Compound & Symmetry & Method & Result \\
\hline
LaCuOTe & P4/nmm & DFT (r2SCAN) & electron occupation of the 2p subshell per oxygen atom 4.7; VBM-referenced center of mass of the occupied O 2p partial DOS -4.08 eV; electron occupation of the 5s subshell per tellurium atom 1.7; VBM-referenced center of mass of the occupied Te 5s partial DOS -11.80 eV; electron occupation of the 5p subshell per tellurium atom 4.8; VBM-referenced center of mass of the occupied Te 5p partial DOS -3.36 eV \\
Sn5Te7 & C2/m & r2SCAN+rVV10 & electron occupation of the 5s subshell per tin atom 1.7; centroid of the occupied Sn 5s PDOS (E_F = 0) -6.72 eV; electron occupation of the 5p subshell per tin atom 2.1; electron occupation of the 5s subshell per tellurium atom 1.8; centroid of the occupied Te 5s PDOS (E_F = 0) -11.16 eV; electron occupation of the 5p subshell per tellurium atom 4.3 \\
Sn₂HgAs₂ & R-3m & r2SCAN+rVV10 & electron occupation of the 4s subshell per arsenic atom 1.7; centroid of the occupied As 4s PDOS (E_F = 0) -10.44 eV; electron occupation of the 4p subshell per arsenic atom 3.4; centroid of the occupied As 4p PDOS (E_F = 0) -2.86 eV \\
Ga₅Ru₆Sc & Immm & DFT (r2SCAN) & electron occupation of the 3d subshell per scandium atom 1.8; centroid of the occupied Sc 3d PDOS (E_F = 0) -2.24 eV; electron occupation of the 4d subshell per ruthenium atom 7.4; centroid of the occupied Ru 4d PDOS (E_F = 0) -2.05 eV; electron occupation of the 4s subshell per gallium atom 1.0; centroid of the occupied Ga 4s PDOS (E_F = 0) -7.25 eV \\
Zr2NiSn & P21/m & DFT (r2SCAN) & electron occupation of the 4d subshell per zirconium atom 3.1; centroid of the occupied Zr 4d PDOS (E_F = 0) -1.82 eV; electron occupation of the 3d subshell per nickel atom 8.8; centroid of the occupied Ni 3d PDOS (E_F = 0) -2.35 eV; electron occupation of the 5s subshell per tin atom 1.4; centroid of the occupied Sn 5s PDOS (E_F = 0) -7.88 eV \\
Hf3AgC & Cmcm & DFT (r2SCAN) & electron occupation of the 5d subshell per hafnium atom 3.0; centroid of the occupied Hf 5d PDOS (E_F = 0) -2.26 eV; electron occupation of the 4d subshell per silver atom 9.6; centroid of the occupied Ag 4d PDOS (E_F = 0) -5.62 eV; electron occupation of the 2p subshell per carbon atom 3.4; centroid of the occupied C 2p PDOS (E_F = 0) -3.48 eV \\
SnSr₄S₅ & I4 & r2SCAN+rVV10 & electron occupation of the 5s subshell per tin atom 1.9; VBM-referenced center of mass of the occupied Sn 5s partial DOS -5.16 eV; electron occupation of the 5p subshell per tin atom 1.7; electron occupation of the 3p subshell per sulfur atom 5.3; VBM-referenced center of mass of the occupied S 3p partial DOS -2.18 eV \\
Zr2BiP & R3m & DFT (r2SCAN) & electron occupation of the 4d subshell per zirconium atom 3.2; centroid of the occupied Zr 4d PDOS (E_F = 0) -2.67 eV; electron occupation of the 6s subshell per bismuth atom 1.6; centroid of the occupied Bi 6s PDOS (E_F = 0) -11.22 eV; electron occupation of the 6p subshell per bismuth atom 3.6; centroid of the occupied Bi 6p PDOS (E_F = 0) -2.80 eV \\
ordered CoGe₀.₅Si₀.₅ & P2₁ & DFT (r2SCAN) & electron occupation of the 3d subshell per cobalt atom 8.1; centroid of the occupied Co 3d PDOS (E_F = 0) -2.03 eV; electron occupation of the 4s subshell per germanium atom 1.3; centroid of the occupied Ge 4s PDOS (E_F = 0) -9.88 eV; electron occupation of the 4p subshell per germanium atom 2.9; centroid of the occupied Ge 4p PDOS (E_F = 0) -5.23 eV \\
Au₈Ni₄Ca & I4/mmm & DFT (r2SCAN) & electron occupation of the 3d subshell per nickel atom 8.9; centroid of the occupied Ni 3d PDOS (E_F = 0) -1.30 eV; electron occupation of the 5d subshell per gold atom 9.7; centroid of the occupied Au 5d PDOS (E_F = 0) -4.54 eV \\
BiIn₄Te₂ & C2/m & r2SCAN+rVV10 & electron occupation of the 5s subshell per indium atom 1.4; centroid of the occupied In 5s PDOS (E_F = 0) -4.88 eV; electron occupation of the 5p subshell per indium atom 1.6; electron occupation of the 6s subshell per bismuth atom 1.7; centroid of the occupied Bi 6s PDOS (E_F = 0) -10.96 eV; electron occupation of the 6p subshell per bismuth atom 3.3 \\
TaTi₄B₆ & Cmmm & DFT (r2SCAN) & electron occupation of the 3d subshell per titanium atom 2.8; centroid of the occupied Ti 3d PDOS (E_F = 0) -1.85 eV; electron occupation of the 5d subshell per tantalum atom 3.9; centroid of the occupied Ta 5d PDOS (E_F = 0) -4.24 eV; electron occupation of the 2p subshell per boron atom 2.6; centroid of the occupied B 2p PDOS (E_F = 0) -4.25 eV \\